Relaxed structures from a DFT study of Sn on In's site at the In core of the 90° Shockley partial in InP (F-43m)

They can include metastable forms and reference structures, such as a clean host or a free molecule. Learned potentials proposed many of the starting structures, and made any amorphous part.

The defect in the dipole's cell (In287P288Sn, charge +2, net moment 1 μB), relaxed in r2SCAN:
576
Lattice="20.4103 -20.5032 0.021 22.9027 20.5032 -0.0398 0 0 16.707" pbc="T T T"
P 11.417 -10.673 0.021
P 21.137 -7.262 0.003
P 28.303 -7.263 0.002
In 8.948 -6.384 0.011
In 23.546 -6.399 0.001
In 30.703 -6.428 0.023
P 30.782 -3.863 0.009
P 37.694 -3.929 -0.002
P 8.852 -3.817 0.004
P 23.693 -3.839 -0.003
In 3.959 -2.99 0.002
In 18.93 -2.988 0.001
P 19.335 -0.45 0.006
P 3.552 -0.444 0.037
In 8.176 0.433 0.003
P 36.877 2.935 -0.008
P 22.063 2.987 -0.008
In 17.38 3.904 -0.006
In 24.483 3.863 -0.012
P 17.438 6.444 0.004
P 24.595 6.418 -0.006
P 31.881 6.357 0.037
In 34.305 7.244 -0.008
In 19.833 7.283 -0.005
In 27.016 7.261 -0.001
P 12.649 9.8 -0.015
P 19.84 9.832 0.003
P 27.051 9.824 -0.007
In 15.045 10.633 0.032
In 22.236 10.691 -0.011
In 29.47 10.674 0.005
P 22.183 13.25 -0.017
P 29.439 13.242 -0.018
In 17.393 14.027 -0.005
In 24.586 14.099 -0.024
In 19.639 17.492 -0.033
In 31.864 3.777 0.112
P 15.006 13.179 0.088
In 14.56 0.593 0.195
In 33.186 -3.086 0.289
P 33.935 -0.615 0.901
In 12.045 0.628 1.405
P 36.008 -0.63 1.741
P 12.742 -3.711 1.937
In 12.669 -6.303 2.034
P 30.048 -0.498 2.006
In 25.381 0.445 1.992
In 40.855 0.448 2.034
P 11.431 3.055 1.997
In 6.75 3.898 2.032
In 13.795 3.965 2.039
In 9.065 7.295 2.031
In 23.226 17.508 2.046
P 22.858 20.057 2.039
P 17.626 -17.508 2.086
In 20.032 -16.646 2.092
P 19.912 -14.094 2.091
P 27.088 -14.064 2.073
In 15.027 -13.269 2.097
In 22.313 -13.234 2.09
P 15.035 -10.688 2.093
P 22.285 -10.681 2.088
P 29.45 -10.673 2.078
In 31.861 -9.891 2.088
In 10.213 -9.775 2.112
In 17.462 -9.827 2.095
In 24.684 -9.821 2.088
P 31.845 -7.357 2.093
P 17.517 -7.259 2.1
P 24.722 -7.268 2.086
P 10.23 -7.183 2.097
In 19.945 -6.406 2.094
In 27.12 -6.419 2.085
P 27.226 -3.863 2.076
P 5.217 -3.828 2.1
P 20.097 -3.846 2.099
In 36.515 -3.142 2.102
In 7.638 -2.956 2.131
In 22.524 -2.97 2.082
In 29.622 -3.038 2.093
In 15.277 -2.942 2.062
P 15.856 -0.444 2.144
P 22.937 -0.429 2.06
In 4.76 0.437 2.112
In 18.247 0.429 2.123
P 4.394 2.979 2.07
P 18.494 2.981 2.086
P 25.703 2.991 2.063
In 35.542 3.717 2.079
In 28.159 3.822 2.072
In 20.893 3.853 2.085
P 35.506 6.315 2.068
P 20.999 6.408 2.086
P 28.239 6.389 2.081
P 13.843 6.489 2.08
In 30.673 7.232 2.13
In 16.253 7.273 2.093
In 23.401 7.277 2.084
P 16.247 9.814 2.115
P 23.433 9.836 2.081
P 30.703 9.816 2.094
In 18.639 10.665 2.093
In 25.843 10.69 2.08
P 18.587 13.217 2.093
P 25.807 13.253 2.069
In 20.972 14.085 2.075
In 28.222 14.109 2.073
P 20.841 16.642 2.055
In 34.226 -6.536 2.223
P 7.227 -0.404 2.202
P 33.032 2.883 2.25
P 34.166 -3.999 2.411
In 32.351 0.415 2.65
P 12.175 -0.397 3.841
In 28.826 0.427 4.038
In 37.088 0.427 3.989
P 13.86 -7.185 4.15
In 11.605 -2.904 4.091
P 26.44 -0.44 4.13
P 39.573 -0.437 4.052
In 1.14 0.436 4.148
P 14.905 2.983 4.119
P 36.85 2.969 4.147
P 7.913 3.12 4.148
In 39.288 3.838 4.128
In 10.303 3.966 4.093
P 10.263 6.494 4.121
P 24.44 16.645 4.139
In 19.641 17.526 4.132
P 21.231 -17.519 4.178
In 23.621 -16.649 4.179
P 16.276 -14.105 4.178
P 23.506 -14.101 4.178
In 18.694 -13.247 4.177
In 25.896 -13.243 4.173
P 11.419 -10.683 4.193
P 18.677 -10.688 4.177
P 25.856 -10.697 4.175
In 28.25 -9.863 4.17
In 13.831 -9.774 4.171
In 21.089 -9.83 4.177
P 21.14 -7.273 4.175
P 28.249 -7.326 4.175
In 30.661 -6.589 4.187
In 16.313 -6.372 4.183
In 23.546 -6.406 4.173
In 9.023 -6.275 4.19
P 30.641 -4.067 4.166
P 23.687 -3.85 4.168
P 37.706 -3.902 4.203
P 16.429 -3.807 4.19
P 9.05 -3.661 4.189
In 3.939 -3.003 4.18
In 18.9 -2.97 4.18
In 26.091 -2.986 4.162
P 3.555 -0.455 4.167
P 19.344 -0.436 4.237
In 14.636 0.424 4.196
In 21.782 0.436 4.177
P 29.353 2.946 4.183
P 22.079 2.986 4.166
In 17.309 3.835 4.165
In 24.499 3.855 4.155
P 31.876 6.349 4.242
P 17.403 6.391 4.182
P 24.61 6.417 4.165
In 34.306 7.231 4.162
In 12.662 7.305 4.169
In 19.802 7.25 4.174
In 27.03 7.274 4.166
P 12.643 9.838 4.175
P 19.826 9.805 4.177
P 27.075 9.844 4.163
In 15.055 10.622 4.212
In 22.222 10.675 4.17
In 29.496 10.717 4.173
P 22.174 13.233 4.162
P 29.501 13.302 4.156
In 17.396 14.046 4.188
In 24.575 14.087 4.155
In 8.259 0.612 4.322
In 31.847 3.769 4.332
P 15.028 13.158 4.265
In 32.926 -3.123 4.49
P 32.25 -0.635 5.128
In 10.97 0.626 5.807
P 30.171 -0.631 5.949
P 36.124 -0.502 6.133
In 40.823 0.434 6.143
In 29.583 -3.125 6.24
In 25.352 0.459 6.246
P 4.393 2.99 6.248
P 11.427 3.087 6.192
In 20.887 3.841 6.25
In 13.847 3.882 6.233
In 28.125 3.852 6.244
P 13.834 6.428 6.243
In 9.069 7.293 6.221
P 25.803 13.241 6.242
In 20.973 14.093 6.247
In 28.217 14.093 6.239
P 20.838 16.653 6.223
In 23.224 17.519 6.224
P 22.861 20.071 6.188
P 17.602 -17.517 6.259
In 20.016 -16.658 6.262
P 19.902 -14.103 6.268
P 27.09 -14.062 6.272
In 15.069 -13.224 6.266
In 22.306 -13.245 6.267
P 15.051 -10.657 6.254
P 22.277 -10.69 6.268
P 29.452 -10.671 6.26
In 31.856 -9.867 6.289
In 10.215 -9.78 6.281
In 17.478 -9.817 6.263
In 24.676 -9.831 6.263
P 17.53 -7.257 6.256
P 24.708 -7.279 6.266
P 31.845 -7.331 6.3
P 10.229 -7.188 6.279
In 19.954 -6.405 6.262
In 27.108 -6.447 6.266
In 12.669 -6.313 6.26
P 20.105 -3.85 6.256
P 27.189 -3.896 6.263
P 5.208 -3.848 6.26
P 12.736 -3.719 6.258
In 7.626 -2.97 6.26
In 22.53 -2.978 6.258
In 36.508 -3.049 6.275
In 15.248 -2.919 6.297
P 7.064 -0.449 6.32
P 22.942 -0.439 6.262
In 4.66 0.443 6.264
In 18.098 0.434 6.301
P 18.474 2.977 6.256
P 25.684 3.003 6.254
In 35.636 3.842 6.277
In 6.757 3.901 6.267
P 20.996 6.4 6.259
P 28.229 6.412 6.262
P 35.555 6.402 6.252
In 16.236 7.255 6.273
In 23.401 7.266 6.252
In 30.66 7.259 6.306
P 16.242 9.8 6.298
P 23.432 9.826 6.255
P 30.698 9.834 6.269
In 18.637 10.651 6.266
In 25.843 10.678 6.252
P 18.595 13.201 6.266
In 34.238 -6.525 6.368
P 15.618 -0.374 6.399
P 33.217 2.939 6.43
P 34.191 -3.983 6.486
In 33.843 0.463 6.82
P 10.545 -0.47 8.083
In 29.124 0.435 8.192
In 37.361 0.403 8.165
In 28.276 -9.813 8.346
P 13.893 -7.231 8.325
In 16.336 -6.401 8.348
P 16.483 -3.844 8.339
P 23.693 -3.839 8.35
In 11.285 -2.953 8.263
In 18.932 -2.986 8.349
In 26.1 -2.959 8.344
P 39.749 -0.455 8.273
P 19.341 -0.45 8.34
P 26.636 -0.432 8.261
In 1.13 0.43 8.338
In 21.754 0.441 8.328
P 36.878 2.935 8.344
P 7.939 2.997 8.333
P 22.065 2.988 8.343
P 29.388 2.976 8.311
P 15.004 3.109 8.343
In 10.29 3.936 8.302
In 24.484 3.864 8.34
In 39.29 3.853 8.321
P 24.595 6.419 8.347
P 10.256 6.467 8.306
In 34.305 7.245 8.345
In 12.663 7.268 8.332
In 19.835 7.285 8.35
P 12.65 9.802 8.341
P 27.051 9.825 8.347
In 22.238 10.694 8.344
P 29.439 13.242 8.338
P 22.186 13.253 8.337
In 17.394 14.028 8.349
In 24.589 14.102 8.331
P 24.462 16.663 8.312
In 19.64 17.492 8.319
P 21.222 -17.522 8.351
In 23.608 -16.648 8.351
P 16.278 -14.092 8.359
P 23.512 -14.095 8.355
In 18.696 -13.236 8.358
In 25.895 -13.207 8.352
P 11.417 -10.673 8.374
P 18.674 -10.676 8.356
P 25.876 -10.66 8.353
In 13.841 -9.806 8.35
In 21.087 -9.82 8.355
P 21.137 -7.261 8.356
P 28.303 -7.263 8.356
In 8.95 -6.389 8.371
In 23.547 -6.399 8.354
In 30.703 -6.427 8.377
P 30.782 -3.863 8.363
P 37.695 -3.929 8.351
P 8.858 -3.822 8.374
In 3.968 -2.987 8.355
P 3.58 -0.438 8.39
In 8.188 0.445 8.421
In 17.385 3.908 8.352
P 17.441 6.447 8.36
P 31.881 6.357 8.391
In 27.017 7.262 8.353
P 19.842 9.835 8.357
In 15.046 10.635 8.387
In 29.47 10.674 8.36
P 15.007 13.18 8.442
In 14.562 0.598 8.55
In 31.864 3.777 8.465
In 33.185 -3.086 8.642
P 33.934 -0.615 9.255
In 12.071 0.614 9.806
P 36.008 -0.629 10.093
P 12.762 -3.729 10.285
In 25.38 0.446 10.344
P 17.625 -17.507 10.437
In 20.031 -16.644 10.441
P 19.911 -14.093 10.442
P 27.087 -14.07 10.432
In 15.027 -13.269 10.449
In 22.311 -13.233 10.439
P 15.036 -10.688 10.444
P 22.284 -10.68 10.44
P 29.447 -10.671 10.433
In 31.859 -9.892 10.443
In 17.462 -9.826 10.447
In 24.683 -9.819 10.441
P 31.844 -7.357 10.447
P 24.721 -7.267 10.44
In 19.944 -6.405 10.445
In 27.119 -6.418 10.439
In 12.676 -6.315 10.386
P 27.225 -3.862 10.43
P 20.097 -3.844 10.449
In 22.523 -2.969 10.434
In 29.621 -3.038 10.447
In 15.293 -2.94 10.411
P 30.047 -0.497 10.36
P 22.935 -0.427 10.41
In 40.853 0.448 10.381
P 4.376 2.989 10.425
P 11.428 3.044 10.368
P 18.504 2.983 10.439
P 25.704 2.992 10.416
In 35.542 3.717 10.431
In 28.16 3.822 10.425
In 6.732 3.893 10.383
In 20.901 3.856 10.438
In 13.795 3.957 10.404
P 35.507 6.315 10.42
P 21.003 6.412 10.44
P 28.24 6.39 10.435
P 13.842 6.483 10.438
In 9.06 7.299 10.386
In 16.251 7.271 10.449
In 23.405 7.281 10.438
P 23.437 9.84 10.435
P 30.704 9.817 10.448
In 18.638 10.665 10.447
In 25.847 10.695 10.434
P 18.587 13.216 10.447
P 25.814 13.261 10.423
In 20.972 14.086 10.428
In 28.229 14.12 10.428
P 20.841 16.642 10.409
In 23.226 17.509 10.399
P 22.856 20.058 10.379
In 10.214 -9.777 10.468
P 17.517 -7.258 10.451
P 10.234 -7.186 10.455
P 5.229 -3.813 10.458
In 36.515 -3.142 10.455
In 7.656 -2.947 10.507
P 15.897 -0.447 10.473
In 18.276 0.428 10.464
In 4.744 0.452 10.492
In 30.674 7.233 10.484
P 16.246 9.813 10.47
In 34.226 -6.536 10.577
P 7.222 -0.378 10.635
P 33.032 2.883 10.603
P 34.166 -3.999 10.764
In 32.35 0.415 11.003
P 12.303 -0.433 12.192
In 37.087 0.426 12.341
In 11.648 -2.911 12.442
P 39.572 -0.437 12.402
In 28.824 0.427 12.392
P 21.219 -17.517 12.531
In 23.604 -16.639 12.535
P 16.275 -14.104 12.531
P 23.499 -14.093 12.531
In 18.694 -13.246 12.53
In 25.89 -13.241 12.527
P 11.421 -10.686 12.547
P 18.676 -10.686 12.53
P 25.853 -10.696 12.529
In 28.247 -9.861 12.524
In 13.834 -9.777 12.525
In 21.088 -9.828 12.529
P 21.139 -7.271 12.529
P 28.247 -7.324 12.529
P 13.864 -7.19 12.505
In 30.66 -6.588 12.541
In 16.315 -6.372 12.536
In 23.545 -6.404 12.527
In 9.03 -6.267 12.547
P 30.64 -4.067 12.52
P 16.434 -3.807 12.544
P 23.684 -3.848 12.522
In 3.934 -3.001 12.535
In 18.904 -2.968 12.533
In 26.089 -2.985 12.516
P 3.52 -0.457 12.518
P 26.437 -0.438 12.485
In 1.114 0.437 12.498
In 14.715 0.406 12.545
In 21.788 0.437 12.531
P 29.353 2.946 12.537
P 14.921 2.973 12.472
P 22.083 2.987 12.52
P 36.85 2.969 12.5
P 7.872 3.087 12.51
In 17.317 3.836 12.518
In 39.288 3.839 12.48
In 24.503 3.857 12.509
In 10.272 3.958 12.45
P 17.407 6.391 12.535
P 24.613 6.419 12.518
P 10.25 6.486 12.474
In 34.307 7.229 12.516
In 12.654 7.295 12.524
In 19.805 7.251 12.527
In 27.033 7.277 12.519
P 12.639 9.829 12.529
P 19.827 9.806 12.531
P 27.078 9.848 12.517
In 22.223 10.675 12.524
In 29.499 10.723 12.527
P 22.174 13.233 12.516
P 29.507 13.31 12.51
In 17.394 14.044 12.541
In 24.575 14.088 12.509
P 24.438 16.645 12.492
In 19.638 17.525 12.484
P 37.705 -3.904 12.556
P 9.076 -3.647 12.552
P 19.353 -0.435 12.591
P 31.877 6.348 12.596
In 15.05 10.617 12.565
P 15.026 13.155 12.618
Sn 8.399 0.595 12.724
In 31.847 3.768 12.686
In 32.926 -3.123 12.843
P 32.25 -0.634 13.482
In 11 0.601 14.069
P 30.171 -0.631 14.303
P 36.126 -0.502 14.487
In 40.814 0.433 14.497
P 11.418 3.065 14.527
P 22.848 20.069 14.542
P 17.598 -17.518 14.613
In 20.011 -16.657 14.62
P 19.899 -14.102 14.623
P 27.084 -14.066 14.623
In 15.07 -13.224 14.621
In 22.302 -13.242 14.624
P 15.052 -10.656 14.611
P 22.275 -10.688 14.622
P 29.449 -10.672 14.613
In 31.854 -9.869 14.642
In 10.216 -9.781 14.634
In 17.478 -9.816 14.617
In 24.674 -9.829 14.617
P 17.53 -7.256 14.612
P 24.707 -7.277 14.618
P 10.233 -7.189 14.632
In 19.954 -6.404 14.617
In 27.107 -6.446 14.62
In 12.674 -6.318 14.616
P 27.189 -3.895 14.616
P 5.209 -3.839 14.613
P 20.103 -3.848 14.612
P 12.748 -3.726 14.619
In 29.582 -3.125 14.593
In 22.529 -2.977 14.613
In 36.507 -3.049 14.628
In 7.622 -2.943 14.6
P 6.996 -0.415 14.608
P 22.939 -0.437 14.622
In 4.603 0.452 14.616
In 25.349 0.46 14.603
P 4.368 2.999 14.605
P 18.481 2.977 14.61
P 25.684 3.003 14.609
In 20.891 3.842 14.604
In 35.637 3.841 14.631
In 6.732 3.898 14.632
In 13.836 3.866 14.573
In 28.125 3.852 14.598
P 13.831 6.415 14.594
P 20.998 6.401 14.612
P 28.229 6.413 14.616
P 35.556 6.402 14.606
In 16.232 7.25 14.624
In 9.063 7.293 14.575
In 23.403 7.267 14.605
P 23.434 9.828 14.609
P 30.699 9.835 14.622
In 18.634 10.648 14.619
In 25.845 10.681 14.605
P 18.592 13.198 14.619
P 25.806 13.244 14.595
In 20.97 14.091 14.6
In 28.219 14.1 14.593
P 20.833 16.651 14.576
In 23.219 17.518 14.577
P 31.844 -7.333 14.653
In 34.237 -6.526 14.721
In 15.256 -2.922 14.654
In 18.118 0.434 14.663
In 30.66 7.259 14.659
P 16.239 9.795 14.651
P 34.191 -3.984 14.839
P 15.648 -0.381 14.767
P 33.218 2.939 14.784
In 33.845 0.463 15.174
P 10.543 -0.46 16.358
In 29.124 0.435 16.545
In 37.361 0.403 16.521
In 11.277 -2.939 16.605
P 39.749 -0.455 16.632
P 26.636 -0.432 16.615
In 10.284 3.929 16.634
P 21.217 -17.522 16.708
In 23.603 -16.646 16.719
P 16.278 -14.092 16.714
P 23.51 -14.094 16.711
In 18.696 -13.236 16.714
In 25.893 -13.205 16.704
P 18.674 -10.676 16.711
P 25.876 -10.659 16.704
In 13.841 -9.804 16.707
In 21.087 -9.82 16.71
In 28.276 -9.814 16.701
P 13.892 -7.229 16.686
In 16.335 -6.401 16.705
P 16.482 -3.844 16.703
In 26.1 -2.959 16.698
In 1.112 0.429 16.696
In 21.749 0.44 16.691
P 7.935 2.992 16.677
P 29.388 2.976 16.665
P 14.998 3.104 16.688
In 39.289 3.853 16.677
P 10.255 6.462 16.653
In 12.662 7.265 16.68
P 24.455 16.658 16.664
